First-principles data

Task: estimate the DFT-PBEsol result for Al2GeS (space group I-42d).
Answer: formation energy from the elements -0.39 eV atom⁻¹

Q: What does DFT-HSE06 give for a neutral Cu-on-Sc antisite in YScCu (space group P4/nmm) (24-atom cell, from the pure elements) (remark: doubtful: it includes the strain energy of another functional's geometry)?
A: The defect formation energy is 0.72 eV.

Task: estimate the DFT-HSE06 result for AgCa<sub>5</sub>(110) (space group #123) (film thickness 8.0 Å).
Answer: electronic density of states near the Fermi level (within about 0.2 eV) 0.856 states/eV per atom

Task: estimate the HSE06+D3(BJ) result for Nb2MoSe6 (space group C2/m) (remark: doubtful: it includes the strain energy of another functional's geometry).
Answer: formation energy from the elements -0.80 eV atom⁻¹

Task: estimate the GAM result for In substituting for Si in HfPdSi (space group Pnma) (1 in 8).
Answer: substitution energy E<sub>sub</sub> 3.25 eV

Q: What does EV93 give for Sn-site Ga in Ge<sub>5</sub>Sn (space group #11) (1 of 8 replaced)?
A: The electronic density of states near the Fermi level (within about 0.4 eV) is 0.110 states/eV per atom.

Q: What does optB88-vdW give for Ga-site Hg (5-fold site) in Ba<sub>2</sub>Ga<sub>3</sub>GeZn<sub>4</sub> (space group #21) (1 of 9 replaced)?
A: The electronic density of states near the Fermi level (within about 0.4 eV) is 0.449 states/eV per atom.

Task: estimate the r2SCAN+rVV10 result for ordered Hf<sub>5</sub>Zn<sub>2</sub>Al<sub>0.5</sub>Ga<sub>0.5</sub> (space group #65).
Answer: formation energy from the elements -0.23 eV atom⁻¹